Q: What does rVV10 give for a sheet of TiMo2S3Se3 in Cm (2 layers) (remark: doubtful)?
A: The ionisation energy is 5.9 eV.

Task: estimate the BLYP result for a neutral Se monovacancy (VSe) (next to 1 Ga and 2 In) in a sheet of InGa₃Se₃S (supercell size: 32 atoms) (remark: doubtful).
Answer: ionisation energy 5.2 eV